| crystal | symmetry | method | density [g/cm³] | cohesive energy [eV/atom] |
|---|---|---|---|---|
| rhombohedral CoAlO$_3$ | R3c | r²SCAN | 5.24 | 5.67 |